DFT results

HfSnSSe<sub>3</sub> (No. 156), at p = 1.5 GPa | PBE+D3(BJ) | change in volume -3.982 %
GaAlBN<sub>3</sub> (No. 156), at p = 1.5 GPa | PBE | change in volume -0.702 %
ordered Ge<sub>0.25</sub>Si<sub>0.75</sub> (No. 160), at p = 3 GPa | PBEsol | change in volume -3.132 %
ordered Zn<sub>0.5</sub>Cd<sub>0.5</sub>O (No. 123), at p = 12 GPa | PBEsol | change in volume -6.210 %
Ti3TaNb4Ru8 (P4mm), at 4 GPa | r2SCAN | change in volume -1.608 %
CaAl2SnO6 (R32), at 15 GPa | r2SCAN | change in volume -6.711 %
rhombohedral Sb (R-3m), at 2 GPa | PBEsol | change in volume -3.888 %
PbSi<sub>4</sub>CGe<sub>4</sub> (No. 160), at p = 4 GPa | rev-vdW-DF2 | change in volume -6.259 %
T′-La2PdO4 (I4/mmm), at 6 GPa | r2SCAN | change in volume -4.013 %
PbZnTe2 (I4/mcm), at 2 GPa | PBEsol | change in volume -3.765 %
ZrMoN<sub>2</sub> (No. 164), at p = 2.5 GPa | PBEsol | change in volume -0.824 %
Zr<sub>5</sub>CuPb<sub>3</sub> (No. 193), at p = 0.5 GPa | PBE | change in volume -0.482 %
TaWSe<sub>2</sub>Te<sub>2</sub> (No. 187), at p = 4 GPa | rev-vdW-DF2 | change in volume -7.449 %
Cu<sub>2</sub>In<sub>5</sub> (No. 139), at p = 8 GPa | PBE | change in volume -11.80 %
ordered Cd<sub>0.5</sub>Zn<sub>0.5</sub>SnO<sub>2</sub> (No. 99), at p = 6 GPa | PBE+D3(BJ) | change in volume -12.02 %
MnVO<sub>3</sub> (No. 148), at p = 1.5 GPa | PBE | change in volume -1.009 %
MnNbP2 (P-3m1), at 3 GPa | PBE | change in volume -1.942 %
PtNiSi (No. 194), at p = 10 GPa | PBEsol | change in volume -3.709 %
ordered K<sub>0.5</sub>Li<sub>0.5</sub>NbO<sub>3</sub> (No. 155), at p = 6 GPa | PBEsol | change in volume -4.123 %
scheelite lanthanum niobate, at p = 3 GPa | PBE | change in volume -2.619 %
TiReSe<sub>4</sub> (No. 187), at p = 0.5 GPa | PBE+D3(BJ) | change in volume -1.042 %
ordered Zr<sub>0.75</sub>Hf<sub>0.25</sub>O<sub>2</sub> (No. 123), at p = 4.5 GPa | r2SCAN | change in volume -1.662 %
Y<sub>2</sub>PTe<sub>2</sub>S (No. 164), at p = 8 GPa | r2SCAN | change in volume -9.554 %
3R-tantalum disulfide, at p = 0.5 GPa | r2SCAN+D3(BJ) | change in volume -1.145 %
ZnSiPBi (No. 160), at p = 1.5 GPa | PBE | change in volume -2.937 %
Ga<sub>2</sub>AsBi (No. 115), at p = 2 GPa | r2SCAN | change in volume -3.373 %
Ge<sub>2</sub>SbAlTe<sub>5</sub> (No. 156), at p = 1.5 GPa | rev-vdW-DF2 | change in volume -3.352 %
AlMoN2 (P-3m1), at 3 GPa | PBEsol | change in volume -0.941 %
MoReS<sub>4</sub> (No. 187), at p = 3 GPa | rev-vdW-DF2 | change in volume -5.422 %
PbHfO<sub>2</sub>S (No. 123), at p = 6 GPa | PBE | change in volume -4.742 %
HfTaMoC<sub>3</sub> (No. 164), at p = 20 GPa | r2SCAN | change in volume -5.594 %
ordered W<sub>0.5</sub>Mo<sub>0.5</sub>Al<sub>5</sub> (No. 149), at p = 4 GPa | r2SCAN | change in volume -2.731 %